Calculations on the band of the O-H stretch of hydrogen-bonded OH bonded to Si (the lower in wavenumber of 2 such; one mode per cell) on amorphous SiO2 surface model (OH coverage = 4.1 nm⁻²) (in-plane cell area of 1.5 nm²) with r2SCAN+rVV10 (remark: such values missed their lab check in r2SCAN+rVV10; one small patch, and a learned potential made the glass; rough for a hydrogen-bonded group) yield an anharmonic vibrational frequency in the Morse approximation of 3196 cm⁻¹.
Calculations on the band of the O-H stretch of hydrogen-bonded OH bonded to two Hf (one mode per cell) at the reacting site after the step OH* + EtSH → SEt* + H2O on hydroxylated monoclinic HfO2(-111), with 2.3 terminal OH and 2.3 bridging OH per nm² (1.3 nm² cell) with r2SCAN+rVV10 (remark: such values missed their lab check in r2SCAN+rVV10; the product may have lower forms; rough for a hydrogen-bonded group) yield an anharmonic vibrational frequency in the Morse approximation of 2984 cm⁻¹.
With r2SCAN+rVV10, we obtain for the band of the symmetric N-H stretch of hydrogen-bonded NH2 bonded to Si (the lower in wavenumber of 2 such; 2 modes per cell) at the reacting site after the step N-MoF5* + N2H4 → N-MoF4(NHNH2)* + HF (earlier: MoF6 binds at N-H and loses F as HF; one surface proton had also moved) on β-Si3N4(0001) covered with NH2 (6.0 nm⁻²) and NH (6.0 nm⁻²) (in-plane cell area of 1.5 nm²) (remark: such values missed their lab check in r2SCAN+rVV10; the product may have lower forms; rough for a hydrogen-bonded group) an anharmonic vibrational frequency in the Morse approximation of 3307 cm⁻¹.